r2SCAN gives the (1 3 1) facet of thulium cobalt silicide (TmCoSi$_2$) in #63 (without spin polarization) a work function of 4.30 eV.